Q: What does RPBE on rescaled r2SCAN geometries give for a free-standing 0.43 nm thick (100) film of tetragonal ditungsten nitride (I4₁/amd) (number of atomic layers: 2, T: 300 K, transport axis: [001]) (remark: not checked against measurements)?
A: The G_ball/W (ΔEF = -0.2 eV) is 5.57 G₀/nm, the G_ball/W (ΔEF = -0.1 eV) is 5.55 G₀/nm, the G_ball/W (ΔEF = +0.1 eV) is 4.37 G₀/nm and the G_ball/W (ΔEF = +0.2 eV) is 3.35 G₀/nm.

Q: What does PBEsol ΔSCF on r2SCAN+rVV10 geometries give for a C atom (bonded to H and 2 C; one of 5 alike) of intact adsorbed aniline on OH-terminated amorphous HfO₂ (6.7 OH nm⁻²) (coverage 0.84 × 10¹⁴ cm⁻²) (remark: not checked against measurements; one small patch, and a learned potential made the glass)?
A: The C 1s XPS chemical shift vs. C bonded to H and 2 C in gaseous aniline, mean of 5 such atoms is -0.53 eV.